Simulation summary

r2SCAN run on intermetallic ScCo2Al10 (space group Cmcm, orthorhombic) finished: unscreened Drude plasma frequency ħω_p = 2.55 eV, smallest eigenvalue of the unscreened plasma frequency tensor = 2.06 eV, lowest bulk plasmon energy = 16.92 eV, −ε′/ε″ (633 nm) = 0.02, solar absorptance α_s (opaque) = 38 %, daylight transmission at 10 nm thickness = 14 %
r2SCAN run on Y4CPS2 (space group P2/m, monoclinic) finished: unscreened Drude plasma frequency ħω_p = 3.91 eV, smallest eigenvalue of the unscreened plasma frequency tensor = 3.70 eV, lowest bulk plasmon energy = 1.29 eV, photon-energy span of the clear window above the plasmon = 0.33 eV, solar absorptance α_s (opaque) = 64 %, daylight transmission at 10 nm thickness = 54 %
r2SCAN run on Sc6InAl (space group P4/mmm) finished: unscreened Drude plasma frequency ħω_p = 2.72 eV, lowest bulk plasmon energy = 13.13 eV, −ε′/ε″ (633 nm) = 0.45, solar absorptance α_s (opaque) = 43 %, daylight transmission at 10 nm thickness = 37 %, hyperbolic bandwidth = 0.00 eV
r2SCAN run on Ti2MoSi (space group P4/mmm) finished: unscreened Drude plasma frequency ħω_p = 3.99 eV, smallest eigenvalue of the unscreened plasma frequency tensor = 3.64 eV, lowest bulk plasmon energy = 19.50 eV, solar absorptance α_s (opaque) = 42 %, daylight transmission at 10 nm thickness = 16 %, hyperbolic bandwidth = 0.00 eV